Compound	Case	Functional	Remark	Lower limit of log10 of the uptake rate on Cu(110) over that on SiO2 (150 °C)	Lower limit of log10 of the uptake rate on Cu(110) over that on SiO2 (250 °C)	Lower limit of log10 of the uptake rate on Cu(110) over that on SiO2 (350 °C)	Upper limit of log10 of the uptake rate on Cu(110) over that on SiO2 (150 °C)	Upper limit of log10 of the uptake rate on Cu(110) over that on SiO2 (250 °C)	Upper limit of log10 of the uptake rate on Cu(110) over that on SiO2 (350 °C)
bare Cu(110) vs. a-SiO2 (4.1 OH/nm²)	initial uptake of RuO4 with no inhibitor, precursor at 10 Pa	transition-state theory on rev-vdW-DF2//r2SCAN+rVV10 (no better than guessing on published processes)	this method missed its lab check on sticking probabilities; first steps on ideal surfaces, not a film's selectivity; one patch of a glass that a learned potential made; the limits are for a further step that takes 1 s or no time; the slab has a lower form; this approach missed its lab check on selectivity; uptake on Cu(110) may be too high	12.2	10.7	9.6	24.7	23.1	21.9